PBEsol run on KLi₂P in Fm3̄m (remark: without LO-TO splitting) finished: highest-frequency Γ mode without LO–TO splitting = 284 cm^-1
optB88-vdW run on Lu₂SbTe in R3m finished: mean atomic volume = 28.5 A^3/atom